| Formula | Symmetry | Case | Functional | Result |
|---|---|---|---|---|
| Zn<sub>2</sub>PbBi | Pm | - | WC | mean density of states in a window of roughly ±0.2 eV centred on E<sub>F</sub> 0.414 states/eV per atom; average Fermi velocity 9.384 10⁵ m/s |
| collapsed tetragonal CaFe<sub>2</sub>As<sub>2</sub> | I4/mmm | under biaxial strain of -0.8% in the (110) plane | WC | mean density of states in a window of roughly ±0.2 eV centred on E<sub>F</sub> 0.485 states/eV per atom |
| TaWS<sub>4</sub> | P-6m2 | under biaxial strain of -1% in the (0001) plane | r²SCAN | mean density of states in a window of roughly ±0.2 eV centred on E<sub>F</sub> 0.370 states/eV per atom |
| HfSSe | - | ultrathin sheet, constrained to the MoSSe lattice | GGA-PBEsol | mean density of states in a window of roughly ±0.2 eV centred on E<sub>F</sub> 0.459 states/eV per atom |
| Ga<sub>2</sub>Cu | P-3m1 | - | RPBE | mean density of states in a window of roughly ±0.2 eV centred on E<sub>F</sub> 0.284 states/eV per atom; average Fermi velocity 10.51 10⁵ m/s |
| NbWSe<sub>2</sub>Te<sub>2</sub> | P-6m2 | - | LDA | mean density of states in a window of roughly ±0.2 eV centred on E<sub>F</sub> 0.527 states/eV per atom |
| Fe6CoPt | P4/mmm | +1% biaxial strain in the (001) plane, other dimensions held | GGA-PBEsol | mean density of states in a window of roughly ±0.2 eV centred on E<sub>F</sub> 0.623 states/eV per atom; near-E<sub>F</sub> spin polarization -41.45 %; maximum local spin moment 2.718 Bohr magnetons; direction-averaged in-plane stress σ<sub>ip</sub> (positive for tension) 4.252 GPa |
| W<sub>2</sub>Mo | P-3m1 | under biaxial strain of +1.5% in the (0001) plane | WC | mean density of states in a window of roughly ±0.2 eV centred on E<sub>F</sub> 0.511 states/eV per atom; average Fermi velocity 7.618 10⁵ m/s |
| ZrNbN<sub>2</sub> | P-6m2 | +3% biaxial (0001) strain at constant perpendicular cell length | GGA-PBE | mean density of states in a window of roughly ±0.2 eV centred on E<sub>F</sub> 0.484 states/eV per atom; average Fermi velocity 3.873 10⁵ m/s; energy difference ΔE with respect to the unstrained lattice 40.37 meV atom⁻¹; direction-averaged in-plane stress σ<sub>ip</sub> (positive for tension) 17.59 GPa |
| In<sub>4</sub>N<sub>3</sub>As | Amm2 | under biaxial strain of -2% in the (010) plane | LAK | mean density of states in a window of roughly ±0.2 eV centred on E<sub>F</sub> 0.114 states/eV per atom |
| TiW | Cmmm | - | GGA-PBE | mean density of states in a window of roughly ±0.2 eV centred on E<sub>F</sub> 1.411 states/eV per atom; average Fermi velocity 3.986 10⁵ m/s |
| Ru<sub>2</sub>Ni<sub>2</sub>CuAl<sub>5</sub> | P2/m | under uniaxial strain of -1.2% in the [001] direction | GGA-PBE | mean density of states in a window of roughly ±0.2 eV centred on E<sub>F</sub> 0.357 states/eV per atom |